DFT results

At the r2SCAN level, FrTlBr₂ (R-3m) shows a static dielectric constant of 11.
At the PBEsol level, Cs₂SbOF₅ (I4mm) (on the lattice of Cs2BiOF5) shows a static dielectric constant of 8.
According to r2SCAN, LiAgGa2S4 (I-4) (on the lattice of LiAgGa2Se4) has a static dielectric constant of 10.
According to r2SCAN+D3(BJ)-ATM, ZnCdP₄ (Pc) has a static dielectric constant of 10.
According to r2SCAN+D3(BJ), MgCd₂ZnSe₄ (R3m) has a static dielectric constant of 9.
According to PBEsol, Ti₂N₂O (Fmmm) (remark: doubtful: it relaxed to a cell whose proportions differ from the given one's by over 8%) has a static dielectric constant of 33.
At the r2SCAN level, CdSc2Se4 (P-42m) (on the lattice of CdGa2Se4) shows a static dielectric constant of 10.
According to r2SCAN, Mg₃CdTe₃S (R3m) has a static dielectric constant of 8.
According to PBEsol, CsHSe (P2₁/m) has a static dielectric constant of 7.
In the lab, unstrained MgTe (β, wurtzite, P63mc) shows a static permittivity of 6.1. According to PBEsol, B3 magnesium telluride (+2.25% shear strain between [001] and [110]) has a static dielectric constant of 8.
According to PBEsol, SrPbSn₂O₆ (R3) (+1.6% uniaxial strain along [0001], other dimensions held) has a static dielectric constant of 15.
Experimentally, Ga2O3 (β, monoclinic, C2/m) has a static permittivity of 10. At the r2SCAN level, gallium oxide (Ga₂O₃) (Pbcn) shows a static dielectric constant of 16.
According to PBEsol, alpha-PbBiVO₅ (-1.5% uniaxial strain along [001]) has a static dielectric constant of 23.
According to PBEsol, RbKLi₂Se₂ (P4mm) has a static dielectric constant of 9.
According to PBEsol, Ba₂SrWO₆ (C2/m) has a static dielectric constant of 27.
According to PBEsol, ZrNbO4F (P2221) has a static dielectric constant of 28.